We ran HSE06 on Hf2NbPd15Si3 in Cmmm, No. 65 (remark: doubtful: it includes the strain energy of another functional's geometry) and found that its mixing energy relative to NbPd5Si and HfPd5Si in the P4/mmm structure is 3.428 meV/atom.